{"compound": "Ba₃Ga₂ZrO₈", "space_group": "#164", "method": "hybrid DFT (HSE06)", "calculated electronic band gap [eV]": 5.42}
{"compound": "Sc₄TaIr₅", "space_group": "#123", "method": "DFT (r2SCAN)", "real part of the relative permittivity at 633 nm": -6.0, "imaginary relative permittivity (2nk) at 633 nm": 14}
{"compound": "C₁₅H₁₇N₃O₄", "space_group": "#2", "method": "r2SCAN+rVV10", "electron mass parallel to the a-axis [mₑ]": 4.4}
{"compound": "YRhGaAl₄", "space_group": "#123", "method": "DFT (r2SCAN)", "colour parameter L*": 77, "CIELAB a*": 1, "CIE 1976 b* coordinate": -1, "chroma (C*_ab)": 2}
{"compound": "La3GdZr4O14", "space_group": "R-3m", "method": "DFT (r2SCAN)", "Gd 4f orbital occupancy per atom": 7.1, "occupied Gd 4f band center relative to the valence band maximum [eV]": -2.69, "Zr 4d orbital occupancy per atom": 1.7, "occupied Zr 4d band center relative to the valence band maximum [eV]": -2.76, "O 2p orbital occupancy per atom": 4.9, "occupied O 2p band center relative to the valence band maximum [eV]": -1.73}
{"compound": "C₆H₁₈Cl₄P₂Si", "space_group": "#14", "method": "r2SCAN+rVV10", "principal EFG component V_zz at the Si site [×10²¹ V/m²]": -4.44, "Si-site field-gradient asymmetry parameter": 0.17, "principal EFG component V_zz at the P site [×10²¹ V/m²]": -4.20, "P-site field-gradient asymmetry parameter": 0.01}
{"compound": "Pd₄Au₃Ga", "space_group": "#139", "method": "DFT (r2SCAN)", "DOS(E_F) (with SOC) [per eV per atom]": 0.17}
{"compound": "CuInTiS₄", "space_group": "#74", "method": "DFT (r2SCAN)", "real part of the relative permittivity at 633 nm": 2.9, "imaginary relative permittivity (2nk) at 633 nm": 8.0}
{"compound": "Ti₃Ni₇", "space_group": "#12", "method": "DFT (r2SCAN)", "real part of the relative permittivity at 633 nm": 12, "imaginary relative permittivity (2nk) at 633 nm": 36}
{"compound": "FrAl(SO₄)₂", "space_group": "#147", "method": "DFT (r2SCAN)", "hull distance [meV atom⁻¹]": 0.0, "density [g/cm3]": 4.06, "ΔE_f with SOC [eV/atom]": -2.045}
{"compound": "Sc₆CoAs₂", "space_group": "#189", "method": "DFT (r2SCAN)", "real part of the relative permittivity at 633 nm": 2.4, "imaginary relative permittivity (2nk) at 633 nm": 16}
{"compound": "C16H10I2O2", "space_group": "C2/c", "method": "r2SCAN+rVV10", "I 5p orbital occupancy per atom": 4.8, "occupied I 5p band center relative to the valence band maximum [eV]": -1.50}